{"formula": "4H-SiC", "case": "pair made of a carbon-site vacancy and a vanadium substitutional on silicon, minimum-energy configuration at every charge state", "xc": "hybrid DFT (HSE06)", "remark": "not checked against measurements", "relaxation volume (charge +1, Fermi level at the valence band top) [Å³]": 0.3, "relaxation volume (charge +1, Fermi level at the conduction band bottom) [Å³]": 0.7, "slope of the formation energy with tensile biaxial strain in the (001) plane (charge +1, Fermi level at the valence band top) [meV/%]": -63, "slope of the formation energy with tensile strain under uniaxial stress along [100] (charge +1, Fermi level at the valence band top) [meV/%]": -25}
{"formula": "VSi2", "sg": "P6222, #180", "case": "Br trapped at a vacancy of Si, Br with 5 V and 9 Si neighbors", "xc": "DFT (r2SCAN)", "remark": "rough, from a coarse k-mesh", "relaxation volume [Å³]": 6.5}
{"formula": "α-quartz SiO2", "case": "pair made of the hydrogen interstitial and a hafnium substitutional on silicon, minimum-energy configuration at every charge state", "xc": "DFT (r2SCAN)", "remark": "not checked against measurements", "relaxation volume (charge -1, Fermi level at the valence band top) [Å³]": 28.8, "relaxation volume (charge -1, Fermi level at the conduction band bottom) [Å³]": 13.9, "slope of the formation energy with tensile biaxial strain in the (001) plane (charge -1, Fermi level at the valence band top) [meV/%]": -105, "slope of the formation energy with tensile strain under uniaxial stress along [100] (charge -1, Fermi level at the valence band top, minimum over orientations) [meV/%]": -82, "slope of the formation energy with tensile strain under uniaxial stress along [100] (charge -1, Fermi level at the valence band top, maximum over orientations) [meV/%]": -9}
{"formula": "TiC", "sg": "Fm-3m, #225", "case": "N_{i} diffusion, N substitutional on a C site by kick-out in the ground state, highest saddle of 3D migration, N coordinated by 1 C", "xc": "DFT (r2SCAN)", "remark": "rough, from a coarse k-mesh", "relaxation volume [Å³]": 7.8}
{"formula": "rutile SnO2", "case": "pair made of an indium substitutional on tin and a fluorine substitutional on oxygen, minimum-energy configuration at every charge state", "xc": "DD-r2SCAN", "remark": "not checked against measurements", "relaxation volume (charge 0) [Å³]": 4.4, "slope of the formation energy with tensile biaxial strain in the (001) plane (charge 0) [meV/%]": -66, "slope of the formation energy with tensile strain under uniaxial stress along [100] (charge 0) [meV/%]": -13}
{"formula": "CoSi", "sg": "P213, #198", "case": "S_{i} diffusion, highest-energy TS for 3D migration, S coordination: 3 Co + 3 Si", "xc": "DFT (r2SCAN)", "remark": "rough, from a coarse k-mesh", "relaxation volume [Å³]": 22.1}
{"formula": "GaP", "case": "hafnium substitutional on gallium, minimum-energy configuration at every charge state", "xc": "hybrid DFT (HSE06)", "remark": "not checked against measurements", "relaxation volume (charge -1, Fermi level at the valence band top) [Å³]": 10.7, "relaxation volume (charge -1, Fermi level at the conduction band bottom) [Å³]": 14.0, "slope of the formation energy with tensile biaxial strain in the (001) plane (charge -1, Fermi level at the valence band top) [meV/%]": -67, "slope of the formation energy with tensile strain under uniaxial stress along [110] (charge -1, Fermi level at the valence band top) [meV/%]": -33}
{"formula": "AlAs", "case": "pair made of a silicon substitutional on aluminum and a silicon substitutional on aluminum, minimum-energy configuration at every charge state", "xc": "hybrid DFT (HSE06)", "remark": "the pair may not be bound; not checked against measurements", "relaxation volume (charge +2, Fermi level at the valence band top) [Å³]": -7.6, "relaxation volume (charge +2, Fermi level at the conduction band bottom) [Å³]": -14.5, "slope of the formation energy with tensile biaxial strain in the (001) plane (charge +2, Fermi level at the valence band top, minimum over orientations) [meV/%]": 35, "slope of the formation energy with tensile biaxial strain in the (001) plane (charge +2, Fermi level at the valence band top, maximum over orientations) [meV/%]": 42, "slope of the formation energy with tensile strain under uniaxial stress along [110] (charge +2, Fermi level at the valence band top, minimum over orientations) [meV/%]": 17, "slope of the formation energy with tensile strain under uniaxial stress along [110] (charge +2, Fermi level at the valence band top, maximum over orientations) [meV/%]": 22}
{"formula": "wurtzite AlN", "sg": "P63mc", "case": "Hf on Al's site next to Ti on Al's site, in its lowest form at each charge", "xc": "hybrid DFT (HSE06)", "remark": "not checked against measurements", "relaxation volume (charge 0) [Å³]": 14.0, "slope of the formation energy with tensile biaxial strain in the (001) plane (charge 0) [meV/%]": -340, "slope of the formation energy with tensile strain under uniaxial stress along [100] (charge 0, minimum over orientations) [meV/%]": -151, "slope of the formation energy with tensile strain under uniaxial stress along [100] (charge 0, maximum over orientations) [meV/%]": -74}
{"formula": "diamond cubic Si", "sg": "Fd-3m", "case": "Bi on Si's site next to Se on Si's site, in its lowest form at each charge", "xc": "DD-r2SCAN", "relaxation volume (charge +1, Fermi level at the valence band top) [Å³]": 18.8, "relaxation volume (charge +1, Fermi level at the conduction band bottom) [Å³]": 16.0, "slope of the formation energy with tensile biaxial strain in the (001) plane (charge +1, Fermi level at the valence band top) [meV/%]": -147, "slope of the formation energy with tensile strain under uniaxial stress along [110] (charge +1, Fermi level at the valence band top, minimum over orientations) [meV/%]": -104, "slope of the formation energy with tensile strain under uniaxial stress along [110] (charge +1, Fermi level at the valence band top, maximum over orientations) [meV/%]": -33}
{"formula": "zircon-type ZrSiO4", "case": "pair made of a nitrogen substitutional on oxygen and a nitrogen substitutional on oxygen, minimum-energy configuration at every charge state", "xc": "DD-r2SCAN", "remark": "the pair may not be bound; not checked against measurements", "relaxation volume (charge -2, Fermi level at the valence band top) [Å³]": 7.5, "relaxation volume (charge -2, Fermi level at the conduction band bottom) [Å³]": -1.1, "slope of the formation energy with tensile biaxial strain in the (001) plane (charge -2, Fermi level at the valence band top) [meV/%]": -100, "slope of the formation energy with tensile strain under uniaxial stress along [100] (charge -2, Fermi level at the valence band top) [meV/%]": -47}
{"formula": "monoclinic ZrO2", "sg": "P21/c", "case": "C on O's site next to Si on Zr's site, in its lowest form at each charge", "xc": "DD-r2SCAN", "remark": "not checked against measurements", "relaxation volume (charge -2, Fermi level at the valence band top) [Å³]": 12.9, "relaxation volume (charge -2, Fermi level at the conduction band bottom) [Å³]": 12.3, "slope of the formation energy with tensile biaxial strain in the (001) plane (charge -2, Fermi level at the valence band top) [meV/%]": -13, "slope of the formation energy with tensile strain under uniaxial stress along [100] (charge -2, Fermi level at the valence band top) [meV/%]": -140}
{"formula": "ferroelectric orthorhombic HfO2", "case": "pair made of a strontium substitutional on hafnium and a nitrogen substitutional on oxygen, minimum-energy configuration at every charge state", "xc": "DFT (r2SCAN)", "remark": "not checked against measurements", "relaxation volume (charge +1, Fermi level at the valence band top) [Å³]": 18.5, "relaxation volume (charge +1, Fermi level at the conduction band bottom) [Å³]": 20.2, "slope of the formation energy with tensile biaxial strain in the (001) plane (charge +1, Fermi level at the valence band top) [meV/%]": -393, "slope of the formation energy with tensile strain under uniaxial stress along [100] (charge +1, Fermi level at the valence band top) [meV/%]": -54}
{"formula": "C", "sg": "Fd-3m", "case": "Be on C's site next to O on C's site, in its lowest form at each charge", "xc": "hybrid DFT (HSE06)", "relaxation volume (charge -2, Fermi level at the valence band top) [Å³]": 6.1, "relaxation volume (charge -2, Fermi level at the conduction band bottom) [Å³]": 4.4, "slope of the formation energy with tensile biaxial strain in the (001) plane (charge -2, Fermi level at the valence band top, minimum over orientations) [meV/%]": -359, "slope of the formation energy with tensile biaxial strain in the (001) plane (charge -2, Fermi level at the valence band top, maximum over orientations) [meV/%]": -232, "slope of the formation energy with tensile strain under uniaxial stress along [110] (charge -2, Fermi level at the valence band top, minimum over orientations) [meV/%]": -297, "slope of the formation energy with tensile strain under uniaxial stress along [110] (charge -2, Fermi level at the valence band top, maximum over orientations) [meV/%]": -50}
{"formula": "bixbyite In2O3", "sg": "Ia-3, #206", "case": "pair made of a zinc substitutional on indium and a carbon substitutional on oxygen, minimum-energy configuration at every charge state", "xc": "DD-r2SCAN", "remark": "not checked against measurements", "relaxation volume (charge +3, Fermi level at the valence band top) [Å³]": 11.4, "relaxation volume (charge +3, Fermi level at the conduction band bottom) [Å³]": 28.5, "slope of the formation energy with tensile biaxial strain in the (001) plane (charge +3, Fermi level at the valence band top, minimum over orientations) [meV/%]": -187, "slope of the formation energy with tensile biaxial strain in the (001) plane (charge +3, Fermi level at the valence band top, maximum over orientations) [meV/%]": -29, "slope of the formation energy with tensile strain under uniaxial stress along [110] (charge +3, Fermi level at the valence band top, minimum over orientations) [meV/%]": -87, "slope of the formation energy with tensile strain under uniaxial stress along [110] (charge +3, Fermi level at the valence band top, maximum over orientations) [meV/%]": 8}
{"formula": "Ge", "case": "substitutional bismuth impurity, minimum-energy configuration at every charge state", "xc": "DD-r2SCAN", "relaxation volume (charge +1, Fermi level at the valence band top) [Å³]": 17.6, "relaxation volume (charge +1, Fermi level at the conduction band bottom) [Å³]": 25.4, "slope of the formation energy with tensile biaxial strain in the (001) plane (charge +1, Fermi level at the valence band top) [meV/%]": -106, "slope of the formation energy with tensile strain under uniaxial stress along [110] (charge +1, Fermi level at the valence band top) [meV/%]": -52}
{"formula": "GaAs", "case": "nitrogen interstitial, minimum-energy configuration at every charge state", "xc": "DFT (r2SCAN)", "remark": "the spin is unsure", "relaxation volume (charge +1, Fermi level at the valence band top) [Å³]": 12.7, "relaxation volume (charge +1, Fermi level at the conduction band bottom) [Å³]": 30.4, "slope of the formation energy with tensile biaxial strain in the (001) plane (charge +1, Fermi level at the valence band top, minimum over orientations) [meV/%]": -139, "slope of the formation energy with tensile biaxial strain in the (001) plane (charge +1, Fermi level at the valence band top, maximum over orientations) [meV/%]": 81, "slope of the formation energy with tensile strain under uniaxial stress along [110] (charge +1, Fermi level at the valence band top, minimum over orientations) [meV/%]": -68, "slope of the formation energy with tensile strain under uniaxial stress along [110] (charge +1, Fermi level at the valence band top, maximum over orientations) [meV/%]": 100}
{"formula": "ZnTe", "sg": "F-43m", "case": "Cu on Zn's site, in its lowest form at each charge", "xc": "DFT (r2SCAN)", "remark": "not checked against measurements", "relaxation volume (charge -1, Fermi level at the valence band top) [Å³]": -8.9, "relaxation volume (charge -1, Fermi level at the conduction band bottom) [Å³]": -25.1, "slope of the formation energy with tensile biaxial strain in the (001) plane (charge -1, Fermi level at the valence band top) [meV/%]": 25, "slope of the formation energy with tensile strain under uniaxial stress along [110] (charge -1, Fermi level at the valence band top) [meV/%]": 13}
{"formula": "β-Ga2O3", "case": "cadmium substitutional on gallium, minimum-energy configuration at every charge state", "xc": "DD-r2SCAN", "remark": "not checked against measurements", "relaxation volume (charge +1, Fermi level at the valence band top) [Å³]": 11.3, "relaxation volume (charge +1, Fermi level at the conduction band bottom) [Å³]": 18.5}
{"formula": "ZnO", "case": "pair made of a zinc-site vacancy and a beryllium substitutional on zinc, at the global minimum of its migration energy profile", "xc": "hybrid DFT (HSE06)", "remark": "a rival form or path lies close; not checked against measurements", "relaxation volume (charge -2, Fermi level at the valence band top) [Å³]": -10.6, "relaxation volume (charge -2, Fermi level at the conduction band bottom) [Å³]": -15.7}
{"formula": "cubic CaF2", "case": "pair made of an oxygen substitutional on fluorine and a lanthanum substitutional on calcium, minimum-energy configuration at every charge state", "xc": "DD-r2SCAN", "remark": "not checked against measurements", "relaxation volume (charge 0) [Å³]": 11.0, "slope of the formation energy with tensile biaxial strain in the (001) plane (charge 0) [meV/%]": -93, "slope of the formation energy with tensile strain under uniaxial stress along [110] (charge 0) [meV/%]": -26}
{"formula": "ZrHfO4", "sg": "Pc, #7", "case": "pair made of a tungsten substitutional on hafnium and a lanthanum substitutional on hafnium, alloy with ordered site occupancies, energetically preferred defect structure taken separately for each charge", "xc": "hybrid DFT (HSE06)", "remark": "not checked against measurements", "relaxation volume (charge +1, Fermi level at the valence band top) [Å³]": 9.9, "relaxation volume (charge +1, Fermi level at the conduction band bottom) [Å³]": 11.6, "slope of the formation energy with tensile biaxial strain in the (001) plane (charge +1, Fermi level at the valence band top) [meV/%]": -200, "slope of the formation energy with tensile strain under uniaxial stress along [100] (charge +1, Fermi level at the valence band top) [meV/%]": -90}
{"formula": "alpha-Al2O3", "case": "pair made of an oxygen self-interstitial and an yttrium substitutional on aluminum, minimum-energy configuration at every charge state", "xc": "hybrid DFT (HSE06)", "remark": "not checked against measurements", "relaxation volume (charge 0) [Å³]": 23.0, "slope of the formation energy with tensile biaxial strain in the (001) plane (charge 0) [meV/%]": -687, "slope of the formation energy with tensile strain under uniaxial stress along [100] (charge 0, minimum over orientations) [meV/%]": -366, "slope of the formation energy with tensile strain under uniaxial stress along [100] (charge 0, maximum over orientations) [meV/%]": -146}
{"formula": "hexagonal La2O3", "sg": "P-3m1, #164", "case": "pair made of a silicon substitutional on lanthanum and an aluminum substitutional on lanthanum, minimum-energy configuration at every charge state", "xc": "DD-r2SCAN", "remark": "depends on the cell's size; not checked against measurements", "relaxation volume (charge -1, Fermi level at the valence band top) [Å³]": 1.3, "relaxation volume (charge -1, Fermi level at the conduction band bottom) [Å³]": 0.8, "slope of the formation energy with tensile biaxial strain in the (001) plane (charge -1, Fermi level at the valence band top) [meV/%]": 148, "slope of the formation energy with tensile strain under uniaxial stress along [100] (charge -1, Fermi level at the valence band top, minimum over orientations) [meV/%]": 13, "slope of the formation energy with tensile strain under uniaxial stress along [100] (charge -1, Fermi level at the valence band top, maximum over orientations) [meV/%]": 59}